Simulation summary

1. TiNbGe [P4/nmm]: LDA (remark: doubtful: it includes the strain energy of another functional's geometry) formation energy -0.56 eV atom⁻¹
2. CaPtN [P4/mmm, #123]: PBEsol DOS within ~0.2 eV of EF 0.336 states/eV per atom, average vF 7.580 10⁵ m/s, G_VRH 58.81 GPa, Hill-averaged Young's modulus 150.8 GPa, c11 131.6 GPa, c12 55.86 GPa
3. PtNiCu₂ [I4̄m2, #119]: PBEsol room-temperature resistivity 10.1 μΩ cm
4. Sn₄SSeTe₂ [R3m, #160], +3.6% biaxial strain in the (11-20) plane: revPBE0 (remark: doubtful: the cells may differ in a second way, such as a distortion that only some of them made, so their differences needn't come from the stated change) calculated energy band gap 1.01 eV
5. Ca6AgAuAl4 [I4/mmm]: PET-OMat-S (machine-learned potential) lowest zone-center optical phonon frequency (negative if imaginary) -40.95 1/cm
6. Ca2VO3 [Immm], -0.8% uniaxial strain along [010]: HSE06 maximum first-shell O–neighbour separation r_max 2.410 Å, mean lateral strain ε_lat 0.145 %
7. cubic CaF₂, +3.38% shear strain between [001] and [110]: PET-OMAD-S (machine-learned potential) ΔE vs. the undeformed cell 1.626 meV/atom, shear component of the stress tensor 1.166 GPa
8. PtAl₃ [P2₁/m, #11]: r2SCAN DOS within ~0.2 eV of EF 0.300 states/eV per atom
9. Ta3GeC [Cmcm]: PBEsol elastic Debye temperature θD 393.7 K
10. LiSnN [P6₃mc, #186], on the lattice of LiGeN: HSE06 calculated Eg (direct) 1.676 eV
11. NiAu7 [Fm-3m]: PBEsol (remark: without LO-TO splitting) highest Γ-point phonon frequency 175 1/cm
12. Mg₂Ge₂P₃Sb [C2, #5]: PET-OMat-S+D3(BJ) (machine-learned potential) cell volume per atom 23.7 Å³ per atom
13. CuNi2Co3 [P4/mmm]: HSE06 calculated energy band gap 0.00 eV
14. ZnNi₂AuN [P4/mmm, #123], on the lattice of MgNi2AuN: PET-OMat-S (machine-learned potential) lowest zone-center optical phonon frequency (negative if imaginary) 55.25 1/cm
15. Cs₂TeO₄ [I4̄2m, #121]: PBEsol G_VRH 2.28 GPa, Hill-averaged Young's modulus 6.51 GPa, c11 21.71 GPa, c12 15.22 GPa, c13 12.68 GPa
16. LaScIn2O6 [R-3], +1.6% uniaxial strain along [11-20]: PBEsol calculated Eg (direct) 2.828 eV
17. CaYZn2Ga4 [Amm2]: PET-OMat-S (machine-learned potential) (remark: without LO-TO splitting) highest Γ-point phonon frequency 215 1/cm
18. LiAl₂NbO₆ [R3, #146]: DD-r²SCANH calculated Eg (direct) 6.295 eV
19. Pd₅Pt [Cmmm, #65]: r2SCAN cell volume per atom 15.0 Å³ per atom
20. CoPt₈ [I4/mmm, #139], at 15 GPa: HSEsol net magnetization 0.48 μ_B/atom
21. NbVW₂ [P4/mmm, #123]: HSE06 formation energy -0.03 eV atom⁻¹
22. LiBa2NbO6 [Fm-3m]: WC (remark: doubtful: a missing or small moment may come from starting with too little spin, or none) DOS within ~0.2 eV of EF 1.236 states/eV per atom
23. Li₂CdGeSe₂S₂ [P1, #1]: MACE-MPA-0 (machine-learned potential) formation energy -0.81 eV atom⁻¹
24. In3Ga2P4Sb [Cm], +2.25% shear strain between [100] and [010]: HSE06 (remark: without LO-TO splitting) highest Γ-point phonon frequency 360 1/cm
25. Cs₂Te₅ [C2/m, #12]: PBEsol G_VRH 8.79 GPa, Hill-averaged Young's modulus 22.62 GPa, Voigt-Reuss-Hill Poisson ratio ν_VRH 0.287, longitudinal wave velocity of the polycrystalline aggregate 2.347 km/s, polycrystalline transverse sound velocity 1.284 km/s
26. LaAu4Zn [F-43m]: HISS DOS within ~0.2 eV of EF 0.477 states/eV per atom
27. Li₃AgCl₄ [R3m, #160]: PET-OMat-S (machine-learned potential) cell volume per atom 22.5 Å³ per atom
28. Cu4TiTe4 [I-42m]: AM05 reciprocal of the direction-averaged inverse hole effective mass 0.791 m_e
29. Ba2ScBiO6 [R-3], -2% biaxial strain in the (0001) plane: r2SCAN (remark: without LO-TO splitting) highest Γ-point phonon frequency 744 1/cm
30. CdZn3Te4 [Pm], on the lattice of MgZn3Te4: r2SCAN lowest zone-center optical phonon frequency (negative if imaginary) 32.20 1/cm, mean high-frequency relative permittivity 7.597, long-wavelength refractive index n∞ averaged over polarisation directions 2.756
31. BeCu₂Cl₄ [I4̄2m, #121]: r2SCAN calculated energy band gap 2.59 eV
32. GaAl₄N₅ [Imm2, #44], +0.5% uniaxial strain along [100]: r2SCAN lowest zone-center optical phonon frequency (negative if imaginary) 166.8 1/cm, average κL at 300 K 112.6 W/m-K, average lattice thermal conductivity of the isotopically pure crystal at 300 K 116.3 W/m-K